Computed values

| crystal | symmetry | theory | hole mass (harmonic mean over directions) [m_e] |
|---|---|---|---|
| MgSiO3 | C2/m, monoclinic | TPSS | 2.540 |